PdS₂(001) (Pbca) deposited on Ge(110) (Fd-3m), coincidence cell 2 by r²SCAN+rVV10 => work per unit area to separate the interface into two free surfaces 0.508 J/m², shortest film–substrate distance 2.26 Å, interfacial dipole shift 0.199 eV
Li₂O(111) (Fm-3m) deposited on SrCN₂(11-20) (R-3m) by r²SCAN+rVV10 => work per unit area to separate the interface into two free surfaces 0.577 J/m², shortest film–substrate distance 2.11 Å, interfacial dipole shift -0.225 eV
Fe₂B(101) (I4/mcm) deposited on GeTe(11-20) (R3m) by r²SCAN+rVV10 (remark: this method failed a lab check: work of separation) => work per unit area to separate the interface into two free surfaces 1.86 J/m²
YPt₂(110) (Fd-3m) deposited on ZnS(110) (F-43m) by r²SCAN+rVV10 => shortest film–substrate distance 2.31 Å, interfacial dipole shift -0.401 eV
Ir(110) (Fm-3m) deposited on BaTiO₃(100) (Amm2) by r²SCAN+rVV10 => shortest film–substrate distance 2.11 Å, interfacial dipole shift 0.371 eV
MgCl₂/GaTe vdW heterojunction by r²SCAN+rVV10 with HSE06 band edges (remark: this method failed a lab check: barrier for holes) => valence band lineup (GaTe measured from MgCl₂) 3.64 eV
GdTaO₄(010) (P2/c)/TiO₂(100) (P4₂/mnm) interface by r²SCAN+rVV10 with HSE06 band edges (remark: 4f levels left out) => valence band lineup (GdTaO₄ measured from TiO₂) -0.595 eV, conduction band lineup (GdTaO₄ measured from TiO₂) 1.63 eV
IrPt₂ in Cmcm by DFT (r2SCAN) => modulus of elasticity in shear 111 GPa, Young's modulus (Y) 297 GPa
PbO on SnSe by r²SCAN+rVV10 with HSE06 band edges (remark: this method failed a lab check: barrier for holes) => valence band lineup (SnSe measured from PbO) 0.861 eV
Na(110) (Im-3m) deposited on WC(10-10) (P-6m2) by r²SCAN+rVV10 => work per unit area to separate the interface into two free surfaces 1.70 J/m², shortest film–substrate distance 2.61 Å, Φ(Na) − Φ(WC) -2.51 eV
P4/mmm TiAlN2(001) [rock salt (100)] on Fm-3m Mg2Sn(111) by r²SCAN+rVV10 with HSE06 band edges (remark: this method failed a lab check: a barrier's change between two metals on one substrate) => n-type barrier height -0.196 eV, p-type barrier height 0.237 eV
Y₂Fe₂C₃ in C2/m by DFT (r2SCAN) => magnetic moment per atom 0.00 μ_B/atom
L12 HfAl₃ by r²SCAN+rVV10 => work of adhesion to the MgO(001) surface from r2SCAN with the rVV10 van der Waals correction 1.51 J/m²
K₃As(0001) (P6₃/mmc) deposited on BaSnO₃(100) (Pm-3m) by r²SCAN+rVV10 => work per unit area to separate the interface into two free surfaces 1.43 J/m², shortest film–substrate distance 2.55 Å, interfacial dipole shift -2.31 eV
Bi₄Si₃O₁₂(110) (I-43d)/MgTiO₃(10-14) (R-3) interface by r²SCAN+rVV10 with HSE06 band edges => valence band lineup (Bi₄Si₃O₁₂ measured from MgTiO₃) 1.14 eV, conduction band lineup (Bi₄Si₃O₁₂ measured from MgTiO₃) 0.710 eV
TlSbTe₂(10-14) (R-3m)/CsPbCl₃(110) (Pm-3m) interface by r²SCAN+rVV10 with HSE06 band edges => valence band lineup (TlSbTe₂ measured from CsPbCl₃) 0.713 eV, conduction band lineup (TlSbTe₂ measured from CsPbCl₃) -0.728 eV
interface between Al₃Sc(111) and AlF₃(01−12) by r²SCAN+rVV10 with HSE06 band edges => n-type barrier height 2.33 eV
Ta2Ni9Cu in P4/mmm by DFT (r2SCAN) => ΔEf -0.21 eV per atom
interface between Ru(0001) and TiN(110) by r²SCAN+rVV10 => reversible work per unit area to separate the interface into two free surfaces 4.17 J/m², effective work of adhesion min(W_sep, 2γ_metal) 4.17 J/m², Young–Dupré contact angle 73.4 °, equilibrium interfacial distance d0 2.00 Å
Ni₂Si/Ga₂AsP(110) Schottky contact by DFT (r2SCAN) => energy per unit interface area 1.45 J/m²
TiIr₃(111) (Pm-3m) deposited on PtCoO₂(0001) (R-3m) by r²SCAN+rVV10 => work per unit area to separate the interface into two free surfaces 6.39 J/m², shortest film–substrate distance 2.71 Å, Φ(TiIr₃) − Φ(PtCoO₂) -0.320 eV
Fm-3m CaS(100) on P21/c Ca3WO6(001) by r²SCAN+rVV10 => work per unit area to separate the interface into two free surfaces 1.56 J/m², shortest film–substrate distance 2.24 Å, interfacial dipole shift 1.34 eV
InAl₂N₃ in Cmc2₁ by DFT (r2SCAN) => ΔEf -1.11 eV per atom
Fm-3m MnO(100) on I41/amd ZrSiO4(110) by r²SCAN+rVV10 => work per unit area to separate the interface into two free surfaces 0.950 J/m², shortest film–substrate distance 2.07 Å, interfacial dipole shift -0.830 eV
Fdd2 Au2O3(110) on F-43m GaAs(100), fit 2 by r²SCAN+rVV10 => shortest film–substrate distance 1.81 Å, interfacial dipole shift 1.58 eV
Ni3Ir on amorphous Al2O3 by DFT (r2SCAN) (remark: a learned potential made the glass; this method failed a lab check: effective work function on HfO₂) => effective gate work function φm,eff 4.43 eV
NdPt₂(111) (Fd-3m) deposited on Ba₃Nb₂O₈(0001) (R-3m) by r²SCAN+rVV10 (remark: this method failed a lab check: work of separation) => work per unit area to separate the interface into two free surfaces 1.30 J/m²
In₀.₀₆₂₅Al₀.₈₇₅Ga₀.₀₆₂₅Sb/InAs heterojunction grown on InAs₀.₉₃₇₅Sb₀.₀₆₂₅(001) by HSE06 + SOC => conduction band lineup (InAs measured from In₀.₀₆₂₅Al₀.₈₇₅Ga₀.₀₆₂₅Sb) -1.39 eV, valence band lineup (In₀.₀₆₂₅Al₀.₈₇₅Ga₀.₀₆₂₅Sb measured from InAs) 0.266 eV, calculated band gap Eg of In₀.₀₆₂₅Al₀.₈₇₅Ga₀.₀₆₂₅Sb 1.38 eV, calculated band gap Eg of InAs 0.254 eV
Fd-3m C(110) on P3121 Te(10-10) by r²SCAN+rVV10 with HSE06 band edges => valence band lineup (C measured from Te) -1.57 eV, conduction band lineup (C measured from Te) 3.33 eV
Pt(110) (Fm-3m) deposited on BAs(110) (F-43m) by r²SCAN+rVV10 (remark: this method failed a lab check: work of separation) => work per unit area to separate the interface into two free surfaces 3.35 J/m²
Si₃Ge(110) (P-4m2) [diamond structure (100)] deposited on Ge(100) (Fd-3m), coincidence cell 2 by r²SCAN+rVV10 => shortest film–substrate distance 2.31 Å
PrCd(110) (Pm-3m) deposited on K₂MgH₄(001) (I4/mmm) by r²SCAN+rVV10 (remark: this method failed a lab check: work of separation) => work per unit area to separate the interface into two free surfaces 0.428 J/m²